According to derived from r²SCAN, and from the RPA on the lowest face (on RPBE's orbitals, with r²SCAN's relaxation), rock salt scandium arsenide has a product of shear modulus and interatomic spacing divided by the surface energy in the random phase approximation of 18.9.
At the derived from r²SCAN, and from the RPA on the lowest face (on RPBE's orbitals, with r²SCAN's relaxation) level, SrZn2Sb2 (space group P-3m1) shows a product of shear modulus and interatomic spacing divided by the surface energy in the random phase approximation of 15.1.
According to derived from r²SCAN, and from the RPA on the lowest face (on RPBE's orbitals, with r²SCAN's relaxation), L11 PtCu has a product of shear modulus and interatomic spacing divided by the surface energy in the random phase approximation of 9.8.
According to derived from r²SCAN, and from the RPA on the lowest face (on RPBE's orbitals, with r²SCAN's relaxation), HfAg (space group No. 129) has a product of shear modulus and interatomic spacing divided by the surface energy in the random phase approximation of 9.7.